DFT results

pristine monoclinic ZrO2(-111) slab after adding 0.8 HCl per nm² as adsorbate, 1.33 nm² cell by r2SCAN+rVV10 => HOMO level of the slab relative to vacuum -6.96 eV, CBM of the slab vs. vacuum -2.85 eV
silanol-terminated SiO2 (α-cristobalite, (101) face) with 4.9 single ≡Si–OH sites per nm², C atom (in C4H11OSi; bonded to 3 H and C) of the adsorbed product of the step O-H* + SiMe3(OEt) → O-SiMe2(OEt)* + CH4, coverage 0.61 per nm² by PBEsol ΔSCF on r2SCAN+rVV10 geometries (remark: not checked against measurements; the product may have lower forms) => core-level C 1s binding-energy shift (relative to C bonded to 3 H and C in gaseous SiMe3(OEt)) 0.17 eV
O-vacancy defect near the interface of an amorphous SiO2 film on amorphous InGaZnO4 (model #2), 3.0 Å into the amorphous SiO2 from interface 2, at a site bonded to 2 Si by HSE06 (remark: one site in one model; shallow levels aren't counted) => stable charge state across the a-InGaZnO4 band gap 2 e
Br–Y pair (neutral atoms, isolated), lowest electronic state found, relative to the separate atoms by scalar-relativistic Hartree-Fock (remark: not checked against measurements) => pair potential V(r) at r = 0.7 Å 674.3 eV, pair potential V(r) at r = 0.8 Å 421.5 eV, pair potential V(r) at r = 0.9 Å 277.3 eV, pair potential V(r) at r = 1 Å 186.7 eV, pair potential V(r) at r = 1.1 Å 126.6 eV, pair potential V(r) at r = 1.2 Å 86.88 eV
amorphous HfO2 with 6.7 OH per 100 Å² of surface, reaction [C4H9O3P]H* + Ru(EtCp)2 → [C4H9O3P]Ru(EtCp)* + EtCpH (Ru(EtCp)2 = bis(ethylcyclopentadienyl)ruthenium) at a full inhibitor layer of butylphosphonic acid (bound by BuPO3H2 + OH* → PC4H10O3* + H2O; 3.3 per nm²), less one molecule per cell,, 1.19 nm² cell, gas at 10 Pa by transition-state theory on HSE06-D3(BJ)//r2SCAN+rVV10 (remark: not checked against measurements; from a constrained structure, not a true saddle; one patch of a glass that a learned potential made; with estimated vibrations) => decadic logarithm of the rate coefficient in s⁻¹ for reaction out of the adsorbed state at 250 °C -18.3
amorphous InGaZnO4 (cooled at 270 K/ps), O atom (neighbours Ga at 1.83 Å (which has 4 O), Zn at 2.07 Å (4 O), Zn at 2.07 Å (3 O), In at 2.14 Å (6 O); 3.06 Å from the defect) at an O vacancy (charge +2; the missing O was bonded to 1 In, 1 Ga and 1 Zn; nearest metals Zn at 2.1 Å, In at 2.5 Å, Ga at 3.0 Å, Ga at 3.1 Å and Ga at 3.5 Å), 1 eV broadening, energy scale calibrated to ZnO's measured peak by r2SCAN with half a core hole (remark: such values missed their lab check; a learned potential made the glass) => X-ray absorption onset E_onset at the O K edge (0.25 Mb criterion) 532.33 eV, centre of gravity of the oxygen K-edge X-ray absorption spectrum over 528–548 eV 539.06 eV, location of the 1st of 3 maxima in the O K-edge absorption cross-section 534.9 eV, hν at the 2nd of 3 O K-edge absorption maxima 538.1 eV, O K-edge XANES peak position (peak 3 of 3) 540.7 eV
clean (111) surface of platinum, Mo atom (in C5MoO5; bonded to 5 C, and to 2 Pt of the surface) of the adsorbed product of the step Mo(CO)6 → Mo(CO)5* + CO*, coverage 0.94 per nm² by PBEsol ΔSCF on r2SCAN+rVV10 geometries (remark: its lab check passed, but had no case like this; the program warned about the relaxation's electronic state; its calibration, in a metal, may not carry over; the product may have lower forms; less sure for a transition metal in a compound) => BE(Mo 3d5/2) relative to the Fermi edge with single-line experimental calibration 227.63 eV
Si dangling bond (backed by two N and one O) with added F near the interface of Si4O5N2 on Si(001), 4.1 Å into the amorphous Si4O5N2 from interface 1 by HSE06 (remark: one site in one model; shallow levels aren't counted; a lower structure may be missing) => single stable charge state over the full range of EF in the Si gap 0.00 e
gaseous Sn(OtBu)⁻, triplet, anion of: (tert-butoxo)tin by r2SCAN-D4//ωB97X-D3(BJ) (remark: the singlet is spin-contaminated, so the true gap is probably about twice this) => relative electronic energy of the singlet (triplet = 0) 0.19 eV
amorphous phase of In-Ga-Zn-O with 3:1:1 cation stoichiometry, 15 O atoms (those within 4 Å of the defect) at an O vacancy holding one H (charge +1; as H on metal; the missing O was bonded to 3 In; nearest metals In at 2.1 Å, In at 2.1 Å, In at 2.1 Å, Ga at 3.5 Å and In at 3.8 Å) by r2SCAN (remark: not checked against measurements; a learned potential made the glass; without the cell's charged background, about 0.2 eV higher per unit of positive charge) => mean initial-state ΔEB(O 1s) relative to the same atoms with no defect 0.07 eV
Hf(NMe2)4 adsorbed on chlorinated rutile TiO2(110), with 2.6 terminal Cl and 2.6 bridging Cl per nm², coverage 0.87 per nm², intact by r2SCAN+rVV10 in VASP (remark: not checked against measurements; partly dissociated, with a bond stretched by over 18%; the gap nearly closes, so it's sensitive to the cell and method; depends on the slab's thickness; at best metastable, as a reacted form is lower in r2SCAN+rVV10) => Ead (negative values indicate attraction to the surface) -1.50 eV
process e⁻ + TaCl(OH) → TaCl⁻ + OH (DEA, gas phase) by B2GP-PLYP-D3(BJ)//ωB97X-D3(BJ) (remark: not checked against measurements; includes a large, rough spin-orbit shift; a ground state's spin is unsure) => thermodynamic energy threshold E_thr at 0 K 4.52 eV